Simulation summary

PBEsol (partly with r2SCAN force constants) + T-matrix and Boltzmann transport run on 4H-silicon carbide in P63mc, Co on the Si site, polytype 4H, site Si_h, q = +1, N_def = 1E20 cm^-3, carrier scattering excluded (remark: the same calculation in r2SCAN missed its lab check on dopants that give free carriers; the defect's scattering is probably a little low; from a small supercell, whose images affect the defect strongly) finished: average defect scattering rate of 2 THz phonons from the force-constant difference alone = 0.070 ns⁻¹, average defect scattering rate of 3 THz phonons from the force-constant difference alone = 0.35 ns⁻¹, average defect scattering rate of 4 THz phonons from the force-constant difference alone = 1.1 ns⁻¹, average defect scattering rate of 6 THz phonons from the force-constant difference alone = 6.0 ns⁻¹, average defect scattering rate of 8 THz phonons from the force-constant difference alone = 42 ns⁻¹, average defect scattering rate of 12 THz phonons from the force-constant difference alone = 59 ns⁻¹